Simulation summary

According to transition-state theory on r2SCAN+rVV10, the reaction BuPO3H2 → PC4H10O3* + H* (BuPO3H2 = butylphosphonic acid) on non-crystalline Ta2O5 with 4.7 surface OH groups per square nanometer (1.27 nm² surface unit cell, gas-phase pressure of 10 Pa) (remark: this method missed its lab check on sticking probabilities; a higher saddle may lie on the way; no saddle was found; one patch of a glass that a learned potential made; the slab has a lower form) has a log10(r_fwd / s⁻¹) per site at 250 °C, reverse reaction neglected of 4.3.
According to rev-vdW-DF2//r2SCAN+rVV10, the reaction Si* + F* + SiCl4(g) → SiCl* + SiFCl3(g) at a top Si atom (originally bonded to 3 O and 1 F) on non-crystalline SiO2 with 4.1 F atoms per square nanometre (A = 1.45 nm² per surface cell) (remark: not checked against measurements; one patch of a glass that a learned potential made) has a ΔE of ligand uptake of 0.04 eV.
At the one-shot HSE06 on r2SCAN+rVV10 orbitals and geometries level, a free-standing cubic (P-43m) ZrO2(111) slab with 5 cation layers (at -3% biaxial strain, bare, held to its symmetry) (remark: this method missed its lab check; keeps its phase only while its symmetry is held; the k-mesh can miss a band edge) shows an ionization energy (IE) from the bulk VBM at the face with positive polarization charge of 8.06 eV and an IP (bulk VBM, P⁻ surface) of 8.56 eV.
According to HSE06 on r2SCAN+rVV10 geometries, wurtzite AlN with Sc on 25% of the cation sites ((0001) film at +1% biaxial strain, one quasi-random Al36Sc12N48 cell, uniform polarization reversal through the layered hexagonal structure) has a calculated Eg (at the transition state) of 2.82 eV.
According to rev-vdW-DF2, GaMe3 adsorbed on bare θ-TaN(0001), ending in Ta (coverage 1.12 per nm², intact) (remark: the same calculation in r2SCAN+rVV10 missed its lab check; the surface is metastable, as it has a lower form; at best metastable, as a reacted form is lower in r2SCAN+rVV10) has an E_slab+ads − E_slab − E_ads,free of -2.13 eV.
At the LAK on r2SCAN geometries level, an O atom (bonded to 1 In, 1 Ga and 1 Zn; 3.43 Å from the defect) at an O vacancy (charge 0; the missing O was bonded to 2 In and 1 Ga; nearest metals In at 1.9 Å, In at 1.9 Å, Ga at 3.0 Å, In at 3.1 Å and Ga at 3.5 Å) in amorphous InGaZnO4 (a-InGaZnO4) (remark: such values missed their lab check; a learned potential made the glass) shows a ¹⁷O NMR quadrupolar coupling parameter C_Q of -4.57 MHz.
At the ωB97M-V//ωB97X-D3(BJ) level, gaseous BH(OH2) (name: aquahydridoboron) (remark: a structure keeps a stray imaginary mode; the neutral has a lower form) shows a spin multiplicity of the ground state of 1.
At the LAK + a wind-force scattering model level, the jump of one host Pt atom into a neighboring Pt vacancy in Pt2Si (diplatinum silicide) (space group I4/mmm, #139) (jump vector (-0.5, 0.5, 0) in fractional coordinates, jump length 2.79 Å) (remark: the same calculation in r2SCAN missed its lab check; the scattering model may not suit this case; its sign is often wrong in transition metals; the jump passes through an intermediate minimum) shows an electromigration wind-force coefficient K, Z*_wind × ρ, with j parallel to the jump vector (negative = force in the direction of electron flow) of -115 μΩ-cm.